Computed values

Q: What does TASK give for tetragonal PbO (shear strain of +6.75% between the [100] and [001] directions)?
A: The CBM effective mass is 0.36 m_0.

Task: estimate the rev-vdW-DF2 result for CClN in Pmmn (lattice fixed to that of CBrN).
Answer: CBM effective mass 0.79 m_0

Q: What does TM give for CaSrRb$_2$AsP in Pm (uniaxial ε_[100] = +3%, ε$_⊥$ = 0)?
A: The CBM effective mass is 0.24 m_0.

Task: estimate the LDA (VWN) result for zinc-blende CdS in F-43m (+2.25% shear strain between [110] and [001]).
Answer: CBM effective mass 0.09 m_0
In the lab, unstrained CdS (P63mc) shows an electron mass of 0.21 m_e (average weighted mass).